DFT results

- cerium-doped o-HfO2 (Pbcn), dopant content 3.12% of cation sites, fully relaxed, single Hf31CeO64 SQS: r²SCAN+rVV10 (remark: not checked against measurements) energy difference from the polar Pca2_1 phase, E − E(Pca2_1) 66.2 meV per formula unit
- gas-phase reaction Ir(EtCp)(cod) + H2O → Ir(OH)(cod) + EtCpH, cod: 1,5-cyclooctadiene: PBE0-D3(BJ) (remark: not checked against measurements) enthalpy of reaction at 298 K 210.3 kJ/mol, reaction entropy ΔSr (298 K, 1 bar) 55 J/(mol K)
- monoclinic ZrO2 (space group P21/c), C on O's site next to C on O's site, in its lowest form at each charge: HSE06 hybrid DFT (remark: not checked against measurements) formation enthalpy change ΔHf of the defect (q = +2, EF = E_VBM) at -1.5% hydrostatic volumetric strain 54 meV, formation enthalpy change ΔHf of the defect (q = +2, EF = E_VBM) at +1.5% hydrostatic volumetric strain -93 meV, formation energy at -2% (001) biaxial strain relative to the unstrained crystal, charge state +2, Fermi level at the valence band maximum 49 meV, formation energy at +2% (001) biaxial strain relative to the unstrained crystal, charge state +2, Fermi level at the valence band maximum -182 meV, change in defect formation energy at -1% strain under uniaxial stress along [100], charge state +2, Fermi level at the VBM 4 meV, change in defect formation energy at +1% strain under uniaxial stress along [100], charge state +2, Fermi level at the VBM -16 meV
- amorphous Si36O75H6 cell representing SiO2 with one OH per six silicon atoms, reaction Si-OH + H2O → Si-OH + H2O of one molecule with one Si-OH bond, averaged over 3 representative bonds: r²SCAN+rVV10 (remark: this method missed its lab check on reaction energies; the glass is a bond-switching model; an exchange, so it measures only a rearrangement of the glass) ΔE_rxn (vs. free molecule + empty glass, by-product removed to the gas phase, negative = favourable) 0.00 eV
- Si (silicon), carbon-carbon pair (C_Si–C_i), charge -1, spin 1/2, about C2v symmetry, nucleus: Si with 4 Si at 2.34 to 2.36 Å, 5.49 Å from the atom with the most spin, mean of 4 alike: HSE06 hybrid DFT spin-up minus spin-down electron count in the atom's Voronoi cell 0.009 electrons, l = 0 projected spin population in the atom's PAW sphere 0.001 electrons, local p-channel spin population (PAW-sphere projection) 0.002 electrons
- In-Ga-O in the amorphous phase (In:Ga at. ratio 1:1), In atom (bonded to 5 O; 2.71 Å from the defect) at interstitial H (charge -1; as H on metal; nearest metals In at 1.9 Å, In at 2.3 Å, In at 2.7 Å, In at 3.2 Å and Ga at 3.4 Å): HSE06 on r²SCAN geometries (remark: such values missed their lab check, which had only other elements; a learned potential made the glass; usually not the lowest form at this charge) C_Q(¹¹⁵In) 247 MHz
- monoclinic HfO2 (space group P21/c), interstitial O next to interstitial O, charge +1, spin 1/2, about C1 symmetry, nucleus: Hf with 8 O at 2.04 to 2.82 Å, 2.82 Å from the atom with the most spin: r²SCAN on HSE06 geometries (remark: the isotropic part lacks core polarization) ¹⁷⁷Hf Fermi contact hyperfine interaction 6.09 MHz, dipolar ¹⁷⁷Hf hyperfine coupling constant T (A∥ = a_iso + 2T) 2.27 MHz
- amorphous InGaZnO4, O atom (bonded to 1 In, 1 Ga and 2 Zn; to 1 In and 3 Zn without the defect; 3.68 Å from the defect) at an O vacancy holding two H (charge +2; as one H on metal and a hydroxyl; the missing O was bonded to 1 In and 2 Ga; nearest metals Ga at 1.9 Å, Ga at 2.1 Å, In at 2.3 Å, Zn at 2.9 Å and Zn at 3.1 Å): HSE06 on r²SCAN geometries (remark: such values missed their lab check; a learned potential made the glass; includes a lasting rearrangement of the glass) nuclear quadrupole coupling constant C_Q of ¹⁷O 1.54 MHz